| Formula | Symmetry | Case | Method | Remark | Result |
|---|---|---|---|---|---|
| tetragonal CsRbCd₂Sb₂ | P4mm | - | DFT-r2SCAN | - | average DOS within approximately ±0.4 eV of the Fermi level 0.120 states/eV per atom; G_VRH 10.07 GPa; E_Hill 25.76 GPa; elastic constant C11 43.24 GPa; elastic constant C12 11.04 GPa; elastic constant C13 11.60 GPa |
| monoclinic Hf₂TiSnTe₂S₆ | Pm | - | rev-vdW-DF2 | - | volume per atom 24.3 Å³ per atom |
| A15 Mo₃Pt | - | Sc replacing Mo (ScMo), 1 in 24 | DFT-HSE06 | - | average DOS within approximately ±0.4 eV of the Fermi level 0.766 states/eV per atom |
| cubic Ba₂ScAsO₆ | Fm3̄m | S replacing O (SO), 1 in 24 | rMS-RPBEl | - | calculated maximum bandgap in the neighbourhood of the Fermi energy 2.406 eV; calculated occupied-unoccupied gap 2.406 eV |
| orthorhombic In₂TeMoO₈(100) | Cmmm | 10.1 Å film | DFT-r2SCAN | doubtful | work function 6.79 eV |
| trigonal Ca₂MgO₃ | P3̄m1 | - | TASK | - | hole effective mass m_h* harmonically averaged over directions 1.045 m_0 |
| orthorhombic Ir₂NiCu₂Al₃ | Cmm2 | neutral H at an interstitial site (Hᵢ), 32-atom cell | r2SCAN+rVV10 | - | average DOS within approximately ±0.4 eV of the Fermi level 0.460 states/eV per atom |
| K2Po | Fm-3m | (111) surface, 9.6 Å film | HSE12 | - | electron affinity χ 1.52 eV |
| tetragonal Ta₄NbW₅ | P4/mmm | Hf replacing Nb (HfNb), 1 in 4 | DFT-r2SCAN | - | a 3.230 Å; lattice constant c 16.16 Å; average distance from the dopant site to its 8 nearest neighbors 2.828 Å; volume change per atom 0.397 % |
| tetragonal CePdSb₂ | P4/nmm | neutral Pd vacancy (VPd), 32-atom cell, from the pure elements | DFT-HSE06 | doubtful: it includes the strain energy of another functional's geometry | defect formation energy 1.25 eV |
| monoclinic SrTiVO₅ | C2/c | neutral Ti antisite on the vanadium site (Ti(V)), 32-atom cell | DFT-r2SCAN | doubtful: differences from other cells or methods may come from unequal k-meshes, smearings or other settings | maximum local spin moment 0.707 μ_B |
| monoclinic Ba₂Hf₃O₈ | C2/m | - | DSH | - | calculated band gap 7.10 eV |